Computed values

Within DFT-LDA, GeSiO4 [C2] is found to have an electron effective mass of 1.03 electron masses. Within DFT (PBEsol), zinc-blende BP [F-43m] is found to have an electron effective mass of 0.31 electron masses. As measured, BP (F-43m) has an electron mass of 0.67 m_e (zincblende, 300 K).